crystal & case & functional & remark & result \\
\hline
HfO$_2$ in the antipolar Pbca structure, dual-substituted on the cation sublattice with 6.25% Al and 6.25% V & stress-free, one quasi-random Hf28Al2V2O64 cell & r²SCAN+rVV10 & - & effective coordination number around O 3.3; average bond distance of O to its bonded neighbors 2.092 Å \\
layered hexagonal (held flat) Zn0.67Mg0.33O with Ca on 4.17% of the cation sites & stress-free, one quasi-random Zn30Mg16Ca2O48 cell & r²SCAN+rVV10 & - & effective coordination number around O 4.7; average bond distance of O to its bonded neighbors 2.043 Å \\
vacancy-compensated La-doped zinc-blende Zn$_{0.67}$Mg$_{0.33}$O (La on 8.33% and vacancies on 4.17% of cation sites) & stress-free, one quasi-random Zn26Mg16La4O48 cell & r²SCAN+rVV10 & - & effective coordination number around O 3.6; average bond distance of O to its bonded neighbors 1.977 Å \\
layered hexagonal Al$_{0.75}$Sc$_{0.25}$N (held flat) where O fills 6.25% of the anion sites and compensating vacancies fill 2.08% of the cation sites & clamped to the wurtzite phase's (0001) plane at 0% biaxial strain, one quasi-random Al35Sc12N45O3 cell & r²SCAN+rVV10 & - & effective coordination number around O 2.4; average bond distance of O to its bonded neighbors 1.845 Å \\
rs-AlN doped with 2.08 cation% Ca and 2.08 anion% O & stress-free, one quasi-random Al47CaN47O cell & r²SCAN+rVV10 & - & effective coordination number around O 5.4; average bond distance of O to its bonded neighbors 2.067 Å \\
wurtzite-structure ZnO containing 8.33 at.% sodium and 8.33 at.% scandium relative to total cations & stress-free, one quasi-random Zn40Na4Sc4O48 cell & r²SCAN+rVV10 & - & effective coordination number around O 3.8; average bond distance of O to its bonded neighbors 1.979 Å \\
tetragonal (P42/nmc) phase of Hf$_{0.5}$Zr$_{0.5}$O$_2$ doped with Pr on 18.8% of cation sites, with 4.69% of the O sites vacant for charge compensation & stress-free, one quasi-random Hf13Zr13Pr6O61 cell & r²SCAN+rVV10 & the tetragonal cell is distorted, and is tetragonal only on average; nearer to cubic than to tetragonal & effective coordination number around O 3.3; average bond distance of O to its bonded neighbors 2.167 Å \\
polar orthorhombic (Pca21) Hf$_{0.5}$Zr$_{0.5}$O$_2$ with Y on 6.25% of the cation sites and H on 3.12% of the anion sites & stress-free, one quasi-random Hf15Zr15Y2O62H2 cell & r²SCAN+rVV10 & - & effective coordination number around O 3.4; average bond distance of O to its bonded neighbors 2.140 Å; effective coordination number around H 3.0; average bond distance of H to its bonded neighbors 2.148 Å \\
ZrO$_2$ in the antipolar Pbca structure, dual-substituted on the cation sublattice with 3.12% Si and 3.12% Sn & stress-free, one quasi-random Zr30SiSnO64 cell & r²SCAN+rVV10 & - & effective coordination number around O 3.3; average bond distance of O to its bonded neighbors 2.122 Å \\
monoclinic Hf$_{0.75}$Zr$_{0.25}$O$_2$, space group P21/c, with Si substituted on 3.12% of the cation sublattice & stress-free, one quasi-random Hf23Zr8SiO64 cell & r²SCAN+rVV10 & - & effective coordination number around O 3.3; average bond distance of O to its bonded neighbors 2.107 Å \\
Hf$_{0.5}$Zr$_{0.5}$O$_2$:Sc,F (P21/c monoclinic) with 3.12% cation-site Sc and 1.56% anion-site F & stress-free, one quasi-random Zr16Hf15ScO63F cell & r²SCAN+rVV10 & - & effective coordination number around O 3.4; average bond distance of O to its bonded neighbors 2.134 Å; effective coordination number around F 2.9; average bond distance of F to its bonded neighbors 2.188 Å \\
Ba/Ta co-substituted ZrO$_2$ (monoclinic, P21/c) with cation fractions of 6.25% and 12.5%, respectively & stress-free, one quasi-random Zr26Ta4Ba2O64 cell & r²SCAN+rVV10 & - & effective coordination number around O 3.2; average bond distance of O to its bonded neighbors 2.128 Å \\
w-Zn$_{0.67}$Mg$_{0.33}$O:Ca with Ca at 16.7% of cation sites & stress-free, one quasi-random Zn24Mg16Ca8O48 cell & r²SCAN+rVV10 & - & effective coordination number around O 3.8; average bond distance of O to its bonded neighbors 1.998 Å \\
t-phase HfO$_2$ (space group P42/nmc) with 6.25 cation% Y and 6.25 cation% P & stress-free, one quasi-random Hf28Y2P2O64 cell & r²SCAN+rVV10 & the tetragonal cell is distorted, and is tetragonal only on average & effective coordination number around O 3.0; average bond distance of O to its bonded neighbors 2.057 Å \\
polar Pca2₁ HfO$_2$ with cation-site fractions of 6.25% La and 6.25% Nb & clamped to the polar phase's (001) plane at 0% biaxial strain, in its own lowest orientation, one quasi-random Hf28La2Nb2O64 cell & r²SCAN+rVV10 & - & effective coordination number around O 3.3; average bond distance of O to its bonded neighbors 2.131 Å \\
Ti-doped antipolar orthorhombic Pbca Hf$_{0.75}$Zr$_{0.25}$O$_2$ with 3.12% of the cation sites occupied by Ti & stress-free, one quasi-random Hf23Zr8TiO64 cell & r²SCAN+rVV10 & - & effective coordination number around O 3.4; average bond distance of O to its bonded neighbors 2.131 Å \\
polar Pca2₁ Hf$_{0.5}$Zr$_{0.5}$O$_2$ containing Al on 12.5% of cation sites together with compensating O-site vacancies on 3.12% of O sites & clamped to the polar phase's (001) plane at -2% biaxial strain, in its own lowest orientation, one quasi-random Hf14Zr14Al4O62 cell & r²SCAN+rVV10 & - & effective coordination number around O 3.2; average bond distance of O to its bonded neighbors 2.089 Å \\
NaCl-type ZnO with 16.7% Li and 16.7% Ga substitution on the cation sublattice & stress-free, one quasi-random Zn32Li8Ga8O48 cell & r²SCAN+rVV10 & - & effective coordination number around O 5.8; average bond distance of O to its bonded neighbors 2.095 Å \\
antipolar Pbca-Hf$_{0.5}$Zr$_{0.5}$O$_2$ with 3.12% of the host cations replaced by barium and 1.56% of the oxygen sites left vacant to compensate & clamped to the polar phase's (111) plane at -1% biaxial strain, in its own lowest orientation, one quasi-random Zr16Hf15BaO63 cell & r²SCAN+rVV10 & - & effective coordination number around O 3.3; average bond distance of O to its bonded neighbors 2.132 Å \\
tetragonal (P42/nmc) HfO2 with Sc on 6.25% of the cation sites and P on 6.25% of the cation sites & stress-free, one quasi-random Hf28Sc2P2O64 cell & r²SCAN+rVV10 & the tetragonal cell is distorted, and is tetragonal only on average & effective coordination number around O 3.0; average bond distance of O to its bonded neighbors 2.050 Å \\